Simulation summary

DD-PBE0 on HSE06 geometries run on cubic Y2O3 (Ia-3), vacancy of O next to a vacancy of O, charge +1, spin 1/2, about C2 symmetry, nucleus: Y with 5 O at 2.18 to 2.30 Å, 3.62 Å from the atom with the most spin, mean of 2 alike (remark: hardly checked against measurements for such a metal; the orbital term is left out, and may be large; the isotropic part lacks core polarization) finished: isotropic part of the ⁸⁹Y hyperfine tensor = -27.2 MHz, ⁸⁹Y uniaxial hyperfine constant (A∥ − a_iso)/2 = -4.62 MHz